crystal  symmetry  theory  heat of formation [eV per atom]
Mg2ZrPt3  P4/mmm  DFT-r2SCAN  -0.95
RbFeF₆  R3̄m, rhombohedral  DFT-r2SCAN  -2.39
ScY2P  R-3m  DFT-PBEsol  -0.65
LiSi₂P₃  Imm2, orthorhombic  DFT-HSE06  -0.36